Computed values

- rock-salt MgSe in Fm-3m: DFT (PBE) cell volume per atom 21 Å³/atom
- Ca₂Cu₆P₅ in I4/mmm, Te dopant on a P site (TeP) (site 1 of 3), dopant: Te, 10%: DFT (r2SCAN) a-axis length 3.940 Å, unit-cell edge length c 27.05 Å, ⟨d⟩ from the doped site to its 5 NNs 2.768 Å, relative change in volume per atom 7.841 %